Calculated properties

Task: estimate the SevenNet-l3i5 (machine-learned potential) result for Ta2W2Mo [I4mm, No. 107] (under uniaxial strain of +2% in the [100] direction).
Answer: elastic strain energy 3.120 meV/atom and stress along the uniaxial loading direction (positive for tension) 2.937 GPa

Q: What does HSE06 give for YZn3Al2 [P6/mmm, No. 191] (remark: without LO-TO splitting)?
A: The highest phonon wavenumber at q = 0 (without LO–TO splitting) is 336 cm^-1.

Task: estimate the r²SCAN result for CuHg2InSe4 [I-42m, No. 121].
Answer: E_f -0.41 eV per atom

Q: What does GGA-PBEsol give for LiYTe2 [P3m1, No. 156]?
A: The compression modulus is 31 GPa.

Task: estimate the HSE06+BSE result for ditantalum pentoxide [Cmmm, No. 65] (ε_biax = +1.2% in the (100) plane).
Answer: binding energy Eb of the lowest-energy direct exciton 0.458 eV, energy of the first bright exciton 3.882 eV and refractive index at 589 nm including excitonic effects 2.348
In experiments on unstrained Ta2O5 (phase not stated), the refractive index is 2.24 (single crystal, at 514.5 nm).

Task: estimate the GGA-PBEsol result for CsLuSeTe [R3m] (remark: without LO-TO splitting).
Answer: highest phonon wavenumber at q = 0 (without LO–TO splitting) 158 cm^-1

Q: What does LDA (VWN) give for RaSnF6 [R-3, No. 148] (pressurized to 12 GPa)?
A: The calculated E_gap is 5.36 eV.

Q: What does sX-LDA give for antimonselite (diantimony triselenide)?
A: The calculated E_gap is 1.17 eV.
Measurements on it find a band gap of 1.2 eV (300 K).

Q: What does GGA-PBEsol give for B11 AgTi [P4/nmm, No. 129]?
A: The electronic density of states near the Fermi level (within about 0.2 eV) is 0.564 states/eV per atom, the intraband plasma frequency ωp (isotropic average) is 4.353 eV, the Drude plasma frequency for light polarized in the basal plane is 4.712 eV, the c-axis Drude plasma frequency is 3.526 eV, the orientation-averaged ρλ product is 17.11 10⁻¹⁶ Ω m² and the ρλ perpendicular to the c-axis is 16.34 10⁻¹⁶ Ω m².

Task: estimate the r²SCAN result for SrCaSbI [R3m, No. 160].
Answer: density 4.144 g cm⁻³, average distance from each atom to its closest neighbor 3.252 Å, a-axis lattice constant 4.750 Å, unit cell dimension c 23.16 Å and average Sb-site bond length (6 nearest neighbors) 3.180 Å

Q: What does GGA-PBEsol give for Li2Ca2AsP [P-4m2, No. 115]?
A: The compression modulus is 42 GPa.

Task: estimate the HSE12 result for Sc3GeSe2 [Immm] (+3% uniaxial strain along [100]).
Answer: volume 20.8 Å3/atom

Q: What does MACE-MPA-0 (machine-learned potential) give for BaNiRhP2 [I-4m2, No. 119]?
A: The volume is 19.7 Å3/atom.

Q: What does MACE-MPA-0 (machine-learned potential) give for AgCu8 [I4/mmm, No. 139]?
A: The volume is 12.7 Å3/atom.

Task: estimate the optB88-vdW result for Zr3TiP2Te4 [Pm, No. 6] (in the Zr3TiP2Se4 lattice).
Answer: electronic density of states near the Fermi level (within about 0.2 eV) 0.440 states/eV per atom

Q: What does r²SCAN give for MgZn4Se3Te2 [Cm, No. 8] (ε_biax = +2% in the (001) plane)?
A: The elastic strain energy is 5.169 meV/atom and the direction-averaged in-plane stress σip (positive for tension) is 1.582 GPa.

Task: estimate the GAM result for La2Zn2AsSbO2 [P4mm] (+2.4% biaxial strain in the (001) plane, other dimensions held).
Answer: calculated E_gap 0.25 eV

Q: What does optPBE-vdW give for KHBr2 [R-3m, No. 166]?
A: The elastic tensor component C44 is -0.70 GPa.

Task: estimate the vdW-DF-cx result for Mo4Pt3Cu [Cmm2, No. 35] (in the Mo4Pt3Ag lattice).
Answer: electronic density of states near the Fermi level (within about 0.2 eV) 0.684 states/eV per atom

Task: estimate the PBEsol on HSE06 bands + SOC result for GeSi2 [I-4m2, No. 119] (under uniaxial strain of -1.2% in the [001] direction) (remark: doubtful).
Answer: 300 K electron mobility averaged over x, y and z 1903 cm²/Vs, electron mobility along the stress direction at 300 K 376.9 cm²/Vs and average electron mobility perpendicular to the stress at 300 K 2667 cm²/Vs

Task: estimate the OFR2 result for La3Fe2Au2 [C2/m].
Answer: electronic density of states near the Fermi level (within about 0.4 eV) 0.949 states/eV per atom

Task: estimate the r²SCAN result for ScMnNi2 [P4/mmm].
Answer: volume 13.8 Å3/atom

Task: estimate the PET-OMAD-S (machine-learned potential) result for YScIn2N4 [Cm] (remark: without LO-TO splitting).
Answer: highest phonon wavenumber at q = 0 (without LO–TO splitting) 571 cm^-1

Q: What does r²SCAN give for LaPt2Sn [R-3m, No. 166]?
A: The electronic density of states near the Fermi level (within about 0.2 eV) is 0.476 states/eV per atom, the intraband plasma frequency ωp (isotropic average) is 5.462 eV, the Drude plasma frequency for light polarized in the basal plane is 6.194 eV, the c-axis Drude plasma frequency is 3.571 eV, the orientation-averaged ρλ product is 13.36 10⁻¹⁶ Ω m² and the ρλ perpendicular to the c-axis is 10.60 10⁻¹⁶ Ω m².

Task: estimate the GGA-PBEsol result for HfZrVN3 [P-6m2, No. 187].
Answer: calculated E_gap 0.00 eV

Task: estimate the r²SCAN result for BeAg2TiSe4 [I-4, No. 82] (pressurized to 1 GPa).
Answer: relative change in volume ΔV/V0 -1.569 %

Q: What does GGA-PBEsol give for Al4As3Sb [P-4m2, No. 115] (remark: doubtful)?
A: The total (electronic + ionic) dielectric constant is 12.2.

Q: What does r²SCAN give for Cs2TiBr5I [I4mm] (+1% biaxial strain in the (110) plane, other dimensions held) (remark: without LO-TO splitting)?
A: The highest phonon wavenumber at q = 0 (without LO–TO splitting) is 253 cm^-1.

Task: estimate the vdW-DF-C09 result for RbKAg2Se2 [P4mm, No. 99].
Answer: G_VRH 12.84 GPa, Young's modulus E in the Hill approximation 34.36 GPa, elastic tensor component C11 64.43 GPa, elastic tensor component C12 16.36 GPa and elastic tensor component C13 26.64 GPa

Task: estimate the r²SCAN result for Au4Se4Br3Cl [P1, No. 1].
Answer: E_f -0.25 eV per atom

Q: What does GGA-PBEsol give for Cd3S2Se [Cmc21, No. 36]?
A: The density is 5.154 g cm⁻³, the unit cell dimension c is 6.810 Å and the average Cd-site bond length (4 nearest neighbors) is 2.560 Å.

Q: What does GGA-PBEsol give for Rb2P3N3 [Fmmm]?
A: The volume is 23.8 Å3/atom.